At the r2SCAN level, the 12 O atoms (those within 4 Å of the defect) at an O vacancy holding one H (charge -1; as H on metal; the missing O was bonded to 2 In, 1 Ga and 1 Zn; nearest metals Zn at 1.6 Å, In at 2.0 Å, In at 2.7 Å, Ga at 3.3 Å and Zn at 3.4 Å) in low-density amorphous InGaZnO₄ (5.53 g/cm³) (remark: not checked against measurements; a learned potential made the glass; metals trap two of the electrons, and in HSE06 such forms are almost never as stable as charge +1; includes a lasting rearrangement of the glass; without the cell's charged background, about 0.2 eV higher per unit of positive charge) shows a mean initial-state O 1s binding-energy shift (relative to the same atoms without the defect) of -0.12 eV.

At the RPBE//rev-vdW-DF2 level, Cl abstraction from adsorbed cyclo[C(CH₂CH₃)(SiCl₃)CHCHCHCH] giving adsorbed cyclo[C(CH₂CH₃)(SiCl₂)CHCHCHCH] and adsorbed Cl on Ru/Si-terminated CsCl-type RuSi(110) shows an energy of the transition state relative to the gas-phase reactant of 1.96 eV.

At the ωB97X-D3(BJ) level, gaseous SnMe3F⁻ (doublet, anion of: fluorotrimethyltin) (remark: the ion is at best metastable) shows a largest C-Sn-F angle of 166 degrees.

According to LAK + Landauer transport, the asymmetric 48.2° grain boundary (5 -7 1)/(-1 -1 1) (Σ15) in fluorite CoSi2 (remark: the same calculation in r2SCAN missed its lab check on pure metals' clean boundaries) has a specific resistance of 2.13 fΩ m², a mean electron reflection probability (incident from the (5 -7 1) grain) of 62.7 %, a mean electron reflection probability (incident from the (-1 -1 1) grain) of 63.8 % and a Landauer conductance per area of 0.2968 ×10¹⁵ S/m².

According to LDA, HfO₂ + 12.5 at.% La (cation basis), orthorhombic Pbca, antipolar, with 3.12% of O sites empty to balance the dopant charge (fully relaxed, single Hf₂₈La₄O₆₂ SQS) (remark: not checked against measurements) has an energy relative to the polar Pca21 phase of -3.1 meV per formula unit.

At the r2SCAN level, an O atom (bonded to 4 In; 2.83 Å from the defect) at an O vacancy holding one H (charge -1; as H on metal; the missing O was bonded to 3 In; nearest metals In at 1.8 Å, In at 2.0 Å, In at 2.5 Å, Zn at 2.6 Å and In at 3.6 Å) in a-InGaZnO (In:Ga:Zn = 3:1:1) (remark: not checked against measurements; a learned potential made the glass; metals trap two of the electrons, and in HSE06 such forms are almost never as stable as charge +1; without the cell's charged background, about 0.2 eV higher per unit of positive charge; with the core hole its sign may differ) shows an initial-state O 1s binding-energy shift (relative to its element's mean in the defect-free film) of 0.20 eV and an initial-state O 1s binding-energy shift (relative to the same atom without the defect) of 0.02 eV.

At the rev-vdW-DF2 level, CC(O)O(ads) on Mo(321) shows a net Bader charge on the adsorbate of -1.96 e, a work function change on adsorption (one adsorbate per 1.11 nm²) of 0.27 eV and a highest harmonic wavenumber of the adsorbate of 1267 cm-1.

According to PBEsol ΔSCF on r2SCAN+rVV10 geometries, a surface Zn atom (bonded to 4 O; 1.2 Å below the adsorbate-free surface's top heavy atom; one of 3 alike) beside the adsorbed product of the step O-H* + GaEt3 → O-GaEt2* + C2H6 on hydroxylated (0001) slab of wurtzite ZnO (bridging OH: 5.6 nm⁻²) (θ = 0.92 nm⁻²) (remark: its lab check passed, but had no case like this; the slab has an unscreened polarization field; the slab's own field lowers the top's lines by roughly 0.2 eV against the substrate's; the product may have lower forms) has a core-level Zn 2p3/2 binding-energy shift (relative to the substrate's own line) of 0.48 eV.

According to r2SCAN with HSE06 band edges, a substitutional carbon impurity at the nitrogen site in ordered In₀.₁₂₅Al₀.₈₇₅N [Cm] (ordered alloy, Wyckoff position 2a, neighbors: 4 Al, mean distance 1.92 Å, element-referenced chemical potentials C: 0 eV, N: -0.2 eV) (remark: an unsure finite-size correction; not checked against measurements) has a formation energy with Fermi level at valence band top (charge +4) of 3.32 eV.

According to PBEsol, a cluster of 6 Ir atoms on the bare RuO₂(110) surface (most stable horizontal arrangement) (remark: the slab's magnetism may be an artefact) has a shortest Ir-Ir distance within the cluster of 2.36 Å, a shortest distance to a surface O atom of 1.96 Å, a net Bader charge on the cluster of 1.70 e, a net Hirshfeld spin moment on the cluster of 0.0 μB and an adhesion energy against the free cluster frozen in this shape (positive if bound) of 12.13 eV.

At the PBEsol ΔSCF on r2SCAN+rVV10 geometries level, a surface Rh atom (bonded to 9 Rh, and to C of the adsorbate; level with the adsorbate-free surface's top heavy atom; one of 3 alike) beside reacted GaMe3 (split into CH3Ga (on Rh) and 2 × CH3 (on Rh)) on bare Rh(111) surface (θ = 1.01 nm⁻²) (remark: its lab check passed, but had no case like this; other products may be lower) shows a core-level Rh 3d5/2 binding energy (from the Fermi level, calibrated to one measured line) of 306.96 eV and a core-level Rh 3d5/2 binding-energy shift (relative to the substrate's own line) of -0.25 eV.

According to ωB97M-V//ωB97X-D3(BJ), the H⁻ + HfO⁺ ion-pair channel of gas-phase Hf(O)H under electron impact (remark: not checked against measurements) has a thermochemical threshold energy at 0 K of 9.38 eV.

According to HSE06+rVV10 on r2SCAN+rVV10 geometries, lone Ga atom on a substrate-free pristine 1H-WSe₂ single layer (remark: not checked against measurements) has a barrier to pass through the sheet from where it lands of 3.42 eV.

At the ωB97X-D3(BJ) level, gaseous TiCl(NH2)3⁺ (doublet, cation of: triamidochlorotitanium) shows a largest N-Ti-N angle of 113 degrees.

At the LAK on r2SCAN geometries level, a Zn atom (bonded to 4 O; 2.85 Å from the defect) at interstitial H (charge +1; as a hydroxyl; nearest metals Zn at 2.2 Å, Ga at 2.4 Å, Zn at 2.4 Å, In at 2.6 Å and In at 2.8 Å) in a-InGaZnO (In:Ga:Zn = 2:1:1) (remark: such values missed their lab check; a learned potential made the glass) shows a quadrupole coupling C_Q of ⁶⁷Zn of -22.6 MHz.

According to r2SCAN-D4//ωB97X-D3(BJ), the gas-phase dissociative ionization e⁻ + EtCOOH → C2H5 + HOCO⁺ + 2 e⁻ (parent molecule: propionic acid) has a thermochemical threshold energy at 0 K of 11.82 eV.